| compound | space group | functional | average volume per atom [Å^3/atom] |
|---|---|---|---|
| NaLiCl2 | P4/mmm | PET-MAD-S 1.6 (machine-learned potential) | 19.6 |